Calculated properties

Q: What does r2SCAN+U give for FeP3O11(11-1) surface (C2/c) (O-terminated, with half a layer of O, O, P, half a layer of O, O, O and P beneath, from the bulk band edges)?
A: The electron affinity (EA) is 7.0 eV.